Within PET-OMat-S (machine-learned potential), the Pb$_{3}$S$_{2}$Se (11$\bar{2}$0) surface (P$\bar{3}$m1, #164) (8.4 Å thick layer) is found to have a surface energy per unit area of 0.2 J/m2.

Within SevenNet-l3i5+D3(BJ) (machine-learned potential), the (0001) surface of GaAlO3 (R-3) (8.9 Å film) is found to have a surface energy per unit area of 1.3 J/m2.

the CaF2-type cobalt disilicide (110) surface (7.5 Å thick layer) was studied in PBEsol, where its surface energy per unit area equals 2.0 J/m2.

Within PW91, the (110) surface of chalcopyrite CdGeAs2 (I-42d) (8.4 Å film) (remark: doubtful: it includes the strain energy of another functional's geometry) is found to have a surface energy per unit area of 0.5 J/m2.

The (001) surface of CoB (Pnma) (5.8 Å film) was studied in LDA, where its surface energy per unit area equals 3.8 J/m2.

Within PBE, the (010) surface of PtNiGeSi (P21/m) (3.6 Å film) is found to have a surface energy per unit area of 1.0 J/m2.

the orthorhombic platinum silicide (001) surface (11.8 Å thick layer) was studied in PBEsol, where its surface energy per unit area equals 1.7 J/m2.

Within MACE-MPA-0 (machine-learned potential), the Ga$_{3}$NAs$_{2}$ (100) surface (Imm2, #44) (3.7 Å thick layer) is found to have a surface energy per unit area of 0.4 J/m2.

the Li$_{2}$RhGa (110) surface (F$\bar{4}$3m, #216) (6.3 Å thick layer) was studied in PBEsol, where its surface energy per unit area equals 1.1 J/m2.

the KLi$_{2}$PS$_{4}$ (100) surface (I$\bar{4}$2m, #121) (13.0 Å thick layer) was studied in PET-OMat-S (machine-learned potential), where its surface energy per unit area equals 0.2 J/m2.

Within PBE, the W$_{4}$Mo (010) surface (Fmmm, #69) (6.7 Å thick layer) (remark: doubtful: it includes the strain energy of another functional's geometry) is found to have a surface energy per unit area of 3.3 J/m2.

the FeBC (10$\bar{1}$0) surface (P6$_{3}$mc, #186) (7.1 Å thick layer) was studied in MACE-MPA-0 (machine-learned potential), where its surface energy per unit area equals 1.7 J/m2.